Within Boltzmann equation in r2SCAN+U, α-MnF4 (temperature: 300) is found to have a κ_lat anisotropy ratio (max/min) at 300 K from BTE calculations using r2SCAN with a Hubbard U correction of 3.41, a mean relative phonon linewidth at 300 K (BTE, r2SCAN+U) of 2.1 % and a coherence fraction κ_C/κ_L at 300 K (r2SCAN+U, BTE) of 16 %.